Computed values

At the DFT (PBE) level, BiInAu₂La₂ [Pmc2₁, no. 26] shows a mean atomic volume of 27.7 Å3/atom.